When a free-standing (111) film of 6 cation layers cut from polar orthorhombic (Pca21) Hf0.5Zr0.5O2 (polar axis c, Hf and Zr in alternate planes, with 1 × (OH⁻ added on the positive face and H⁺ added on the negative face), doped with 2 La for Hf and 1 O vacancy per 45 Å² cell, dopants in the outermost cation layer at the polarization's positive face) is calculated with PBEsol on r2SCAN+rVV10 geometries (remark: the same calculation in r2SCAN+rVV10 missed its lab check; the doped film is only metastable with the dopants in the middle), the dopant segregation energy (mid-film reference, negative when segregation is favored) is -1.263 eV per La.
When a freestanding ZrO₂ membrane with (001) faces and 6 cation layers, derived from the monoclinic P21/c polymorph (2×1 cell, bare, doped with 2 La for Zr and 1 O vacancy per 54 Å² cell, dopants in the second cation layer) is calculated with one-shot HSE06 on r2SCAN+rVV10 orbitals and geometries (remark: the same calculation in r2SCAN+rVV10 missed its lab check; includes a lasting rearrangement of the host; the doped film is only metastable with the dopants in the middle), the dopant segregation energy (mid-film reference, negative when segregation is favored) is -0.663 eV per La.